Calculated properties

r2SCAN+rVV10 run on regular Hf-O bond near the Hf0.5Zr0.5O2(100) (orthorhombic)/Al2O3 (amorphous) interface, 0.0 Å into the amorphous Al2O3 from interface 1, total charge 0, reaction: among the atoms of Hf-O + H2O, a step that breaks Al-O, Al-O, Al-O and O-H and forms Zr-O, Hf-O, Al-O, Al-O, Al-O and O-H (remark: one path at one site in one model; a more direct path may be much lower; not checked against measurements) finished: activation energy of the forward reaction = 1.17 eV, back-reaction barrier, Eb,rev = 1.08 eV